Computed values

r2SCAN+rVV10 with HSE06 band edges gives InGaP₂(112) [zincblende (110)] deposited on BaCu₂Se₂(100) a ΔE_v (InGaP₂ relative to BaCu₂Se₂) of -0.0654 eV and a ΔE_c (InGaP₂ relative to BaCu₂Se₂) of 0.0254 eV.
r2SCAN+rVV10 with HSE06 band edges gives SnO(001) deposited on ZnTe(100) a ΔE_v (SnO relative to ZnTe) of -0.110 eV and a ΔE_c (SnO relative to ZnTe) of -1.90 eV.
r2SCAN+rVV10 with HSE06 band edges gives Ba₃As₂O₈(0001) deposited on InP(110) a ΔE_v (Ba₃As₂O₈ relative to InP) of -2.22 eV and a ΔE_c (Ba₃As₂O₈ relative to InP) of 2.67 eV.
r2SCAN+rVV10 with HSE06 band edges predicts that HfS₃(001) deposited on Ge(111) has a ΔE_v (HfS₃ relative to Ge) of -0.887 eV and a ΔE_c (HfS₃ relative to Ge) of 0.379 eV.
r2SCAN+rVV10 with HSE06 band edges gives P-3m1 La2O2Se(0001) on F-43m GaAs(111)B a ΔE_v (La₂O₂Se relative to GaAs) of -1.03 eV and a ΔE_c (La₂O₂Se relative to GaAs) of 0.927 eV.
r2SCAN+rVV10 with HSE06 band edges predicts that GaSb(110) deposited on Ca₃SnO(110) has a ΔE_v (GaSb relative to Ca₃SnO) of -0.313 eV and a ΔE_c (GaSb relative to Ca₃SnO) of 0.0606 eV.
r2SCAN+rVV10 with HSE06 band edges gives R-3 CaMgC2O6(10-14) on Fm-3m BaTe(100) a ΔE_v (CaMgC₂O₆ relative to BaTe) of -3.38 eV and a ΔE_c (CaMgC₂O₆ relative to BaTe) of 1.77 eV.
r2SCAN+rVV10 with HSE06 band edges gives Na₂Se(111) deposited on SrCl₂(111) a ΔE_v (Na₂Se relative to SrCl₂) of 2.27 eV and a ΔE_c (Na₂Se relative to SrCl₂) of -1.43 eV.